At the ωB97X-D3(BJ) level, the transition state of the gas-phase abstraction RhH(CO)4 + Br → Rh(CO)4 + HBr (doublet path) shows a Rh-H distance (breaking bond) of 1.63 Å, a Rh-H Mayer bond order (breaking bond) of 0.58, a Br-H distance (forming bond) of 1.91 Å and a Br-H Mayer bond order (forming bond) of 0.29.